DFT results

Cu1 Pt1 Ru1 Ta1 in Pmmm, #47 by SevenNet-0 (machine-learned potential) (remark: doubtful: it relaxed to a cell whose proportions differ from the given one's by over 8%) → minimum optical phonon frequency ω<sub>min</sub> at the Γ point (imaginary modes negative) 72.70 cm⁻¹
Hf2 Mo1 Pt1 in P4/mmm, #123 by optB88-vdW → mean density of states in a window of roughly ±0.2 eV centred on E<sub>F</sub> 0.693 states/eV per atom, average Fermi velocity 4.042 10⁵ m/s, Hill shear modulus 65.64 GPa, E<sub>VRH</sub> 175.0 GPa, elastic modulus C<sub>11</sub> 272.5 GPa, elastic modulus C<sub>12</sub> 141.8 GPa
C2 N2 Te2 in P2<sub>1</sub>2<sub>1</sub>2<sub>1</sub>, #19, P = 2 GPa by HSE06+D3 → electron effective mass 1.40 m_0
InGaSSe in Pmn21, -1% biaxial strain in the (001) plane by DFT-r2SCAN → calculated direct band gap 2.029 eV
low cristobalite (silica), applied [001]–[110] shear of +3% by DFT-r2SCAN → hole effective mass m<sub>h</sub>* harmonically averaged over directions 1.876 m_0, ΔE vs. the undeformed cell 3.106 meV/atom, shear stress 2.274 GPa
Bi12HfO20 in I23 by DFT-HSE06 → volumetric mass density 9.198 g/cm³, avg. NN distance r<sub>NN</sub> 2.064 Å, a-axis lattice constant 10.28 Å, average of the 4 shortest interatomic distances from the Hf site 1.951 Å
Ba2 H1 P1 in P4/nmm, #129, lattice parameters set to Ba<sub>2</sub>AsH values by DFT-HSE06 → calculated bandgap 1.41 eV
Cr1 Rb1 Se4 Sn1 in P1, #1 by DFT-PBEsol → volume per atom 28.5 A^3/atom
LiAgC2 in P-6m2, +3% biaxial strain in the (0001) plane, other dimensions held by DFT-HSE06 → avg. NN distance r<sub>NN</sub> 1.720 Å, minimum first-shell distance around Ag 2.046 Å, first-shell Ag bond distance (max.) 2.046 Å
Ba2 Ga1 Nb1 O6 in P4/mmm, #123, -2.4% uniaxial deformation along [100], cell otherwise fixed by DD-RSH-CAM → calculated direct band gap 3.462 eV
S6 Sn1 Ta1 Ti1 in P3m1, #156, lattice parameters set to TiSnTaSe<sub>6</sub> values by DFT-r2SCAN → calculated bandgap 0.00 eV
N3 Nb1 Ta2 in P-6, #174, (0001) in-plane biaxial strain of +0.75% by DFT-r2SCAN → volume per atom 11.6 A^3/atom
SrIn3 in Pm-3m by DFT-PBEsol → minimum optical phonon frequency ω<sub>min</sub> at the Γ point (imaginary modes negative) 60.81 cm⁻¹
La3Cr2N6 in I4/mmm, spins ferromagnetic by r2SCAN+rVV10 (remark: doubtful: it includes the strain energy of another functional's geometry) → enthalpy of formation -1.29 eV per atom
Fe1 Hf5 Zn4 in P4/mmm, #123 by PBEsol+DMFT → maximum long-time d-shell magnetic moment in the paramagnetic phase 0.548 μB, largest instantaneous d-shell moment m<sub>inst</sub> 1.748 μB, quasiparticle mass renormalization 1.320
Al5 Ni3 Rh1 Ru1 in P4mm, #99 by DFT (LDA) (remark: doubtful: it includes the strain energy of another functional's geometry) → enthalpy of formation -0.76 eV per atom